{"formula": "KBaP", "sg": "No. 216", "xc": "DFT-LDA", "K_0 [GPa]": 29}
{"formula": "CuAuNiSn2", "sg": "No. 156", "case": "at the lattice parameters of CuAuAgSn2", "xc": "GGA-PBEsol", "density of states within about 0.2 eV of the Fermi energy [states/eV per atom]": 0.405}
{"formula": "Ta5WMn4", "sg": "No. 123", "case": "under 6 GPa pressure", "xc": "HSE", "computed VBM–CBM gap [eV]": 0.00}
{"formula": "Re3S4Se2", "sg": "No. 156", "xc": "rev-vdW-DF2", "density of states within about 0.2 eV of the Fermi energy [states/eV per atom]": 0.963}
{"formula": "MgCd5O6", "sg": "P31m", "xc": "optB88-vdW+U", "computed E_g^dir [eV]": 0.267}
{"formula": "MnAu2Al", "sg": "No. 47", "xc": "HSE", "computed VBM–CBM gap [eV]": 0.00}
{"formula": "TlFeCl6", "sg": "R-3", "xc": "PBEsol+SOC", "net magnetization [Bohr magnetons per atom]": 0.62}
{"formula": "LaCmBr3Cl3", "sg": "No. 174", "xc": "r2SCAN+SOC", "largest single-site spin moment (m_max) [Bohr magnetons]": 6.560, "largest magnitude of the atomic orbital moment μ_L [Bohr magnetons]": 0.189}
{"formula": "InSbSSe2", "sg": "No. 156", "case": "-1% uniaxial deformation along [11-20]", "xc": "M05-2X", "strong-absorption onset (α = 10 μm⁻¹) [eV]": 3.661, "reflectivity R(λ = 589 nm) [%]": 27.07, "RI at 589 nm": 3.169, "extinction coefficient at 589 nm": 0.000, "RI at 193 nm": 2.302, "extinction coefficient at 193 nm": 3.448}
{"formula": "CrMg3", "sg": "I4/mmm", "xc": "r2SCAN+rVV10", "density of states within about 0.2 eV of the Fermi energy [states/eV per atom]": 0.438, "spin polarization P close to the Fermi level [%]": -7.49, "largest single-site spin moment (m_max) [Bohr magnetons]": 4.221}
{"formula": "La2NiAl4Ge2", "sg": "No. 139", "xc": "vdW-DF2", "E_f [eV atom⁻¹]": -0.59}
{"formula": "TiCoPtAl", "sg": "F-43m", "case": "+2.4% uniaxial strain along [001]", "xc": "GGA-PBEsol", "net magnetization [Bohr magnetons per atom]": 0.35}